Simulation summary

Calculations on CaCoO2 [P4/mmm] with vdW-DF-cx yield a DOS within ~0.2 eV of EF of 0.774 states/eV per atom, an average Fermi velocity of 2.727 10⁵ m/s, a spin polarisation of the electronic states near the Fermi level of -74.24 % and a highest spin magnetic moment among all atomic sites of 1.599 Bohr magnetons.
With RPBE, we obtain for NiTa3Si4 [Pm] (remark: doubtful: the average over energy may be far from the value at the Fermi level itself, and can even change the other way) a DOS within ~0.2 eV of EF of 0.455 states/eV per atom.
Calculations on TaScS2 [P-3m1] (under biaxial strain of +4.5% in the (11-20) plane, other dimensions fixed) with PBE (remark: doubtful) yield a DOS within ~0.2 eV of EF of 0.307 states/eV per atom and an average Fermi velocity of 2.847 10⁵ m/s.
With rev-vdW-DF2, we obtain for NbSbBr [P-6m2] a DOS within ~0.2 eV of EF of 0.694 states/eV per atom.